Computed values

crystal	symmetry	case	theory	remark	result
Ni8GeSi7	Pm, #6	-	DFT-PBEsol	-	volume 12 Å³ per atom
Fe3Pd2	I4/mmm, #139	-	TPSS	-	net magnetic moment 1.7 μB per atom
Fe4Co3Pd	P4/mmm, #123	-	PET-OMat-S (machine-learned potential)	-	elastic constant C44 104.8 GPa
InGa7Se8	P3m1, #156	biaxially strained by -3% in the (0001) plane	PBE+D3(BJ)	-	strain normal to the (0001) plane 1.840 %
Cu6SnSb	Pmm2, #25	+3% strain applied along the [001] axis	DFT-r2SCAN	-	density of states within about 0.2 eV of the Fermi level 0.216 states/eV per atom
hafnium titanate	P4/nbm, #125	-	DFT-PBEsol	-	volume 10 Å³ per atom
Ca3SiGe5	R3, #146	biaxially strained by -2.4% in the (0001) plane	DFT (LDA)	-	density of states within about 0.2 eV of the Fermi level 0.101 states/eV per atom
Al2YSc3O9	P3m1, #156	-	DFT-r2SCAN	doubtful: two programs disagree under PBEsol	lattice constant c 17.08 Å
Ca2PF	P-3m1	-	PET-MAD-S 1.6 (machine-learned potential)	-	volume 22 Å³ per atom
Al6NP2As3	P3m1	-	MACE-MPA-0 (machine-learned potential)	without LO-TO splitting	highest zone-center phonon frequency 693 cm⁻¹
YScTa2O8	I-4, #82	-	MACE-MPA-0 (machine-learned potential)	-	elastic constant C11 218.8 GPa; elastic constant C12 162.5 GPa; elastic constant C13 69.98 GPa; elastic constant C33 200.3 GPa; elastic constant C44 -1.67 GPa
PbHg2ZnTe4	Pmm2, #25	biaxially strained by +0.5% in the (001) plane	DFT-PBEsol	-	volume 35 Å³ per atom
Sn2SSe	-	sheet	DFT-HSE06	-	calculated band gap 1.4 eV
PtCoSi4	R-3m, #166	-	PET-OMat-S (machine-learned potential)	-	shear modulus (Hill average) 47.41 GPa; Young's modulus (Hill average) 129.7 GPa; elastic constant C11 232.9 GPa; elastic constant C12 124.8 GPa; elastic constant C13 134.3 GPa; elastic constant C33 217.6 GPa
TaMo2	I4/mmm, #139	-	DFT-PBEsol	-	volume 16 Å³ per atom
cubic BaMoO3	-	at 20 GPa	PET-MAD-S 1.6 (machine-learned potential)	without LO-TO splitting	highest zone-center phonon frequency 679 cm⁻¹